DFT results

* GeSi2 (C2/m), neutral Si vacancy (next to 2 Ge and 2 Si), under -3% of biaxial strain in the (001) plane ({311} on the underlying cubic axes), 36-atom cell, Ge-rich: PBE+D3(BJ) (remark: doubtful: it includes the strain energy of another functional's geometry) formation enthalpy 2.2 eV
* Be3Cd3S5Se (P3m1, trigonal), neutral Cd vacancy (site 2 of 3), 36-atom cell, chemical potentials of the pure elements: PET-OMat-S (machine-learned potential) formation enthalpy 2.8 eV
* diarsenic triselenide (C2/m, monoclinic), neutral Se-on-As antisite (3-fold site), Se-rich environment, 30 atoms per supercell: TPSS (remark: doubtful: it includes the strain energy of another functional's geometry) formation enthalpy 0.9 eV
* cubic spinel zinc indate, neutral In vacancy, 28-atom cell, chemical potentials of the pure elements: SevenNet-l3i5 (machine-learned potential) formation enthalpy 7.9 eV
* rutile-type magnesium difluoride, neutral F vacancy, F-rich environment, 24 atoms per supercell: GGA-PBE formation enthalpy 6.8 eV
* ScAlSb2 (R3m), neutral Al-on-Sb antisite (next to 3 Al and 1 Sc), 28-atom cell, from the pure elements: GGA-PBE formation enthalpy 2.4 eV
* Si8Ti3Zr (Cm, monoclinic), neutral Ti vacancy (site 1 of 2), 24-atom cell, chemical potentials of the pure elements: revPBE (remark: doubtful: it includes the strain energy of another functional's geometry) formation enthalpy 3.3 eV
* GST-124 (R3m, rhombohedral), neutral Sb-on-Ge antisite, 28-atom cell, chemical potentials of the pure elements: rev-vdW-DF2 formation enthalpy 0.4 eV
* Ti2AlN (P63/mmc), neutral H interstitial, 32-atom cell, from the pure elements: GGA-PBE formation enthalpy 0.1 eV
* As3Sn4 (R-3m, rhombohedral), neutral Sn interstitial, Sn-rich environment, 28 atoms per supercell: GGA-PBE formation enthalpy 1.8 eV
* W4SeS7 (Cm), neutral S vacancy (site 5 of 7), 24-atom cell, from the pure elements: PET-MAD-S 1.6+D3(BJ) (machine-learned potential) formation enthalpy 3.8 eV
* MgS6Zn5 (Cm, monoclinic), neutral S vacancy (site 1 of 6), 36-atom cell, chemical potentials of the pure elements: PET-OMat-S+D3(BJ) (machine-learned potential) formation enthalpy 3.9 eV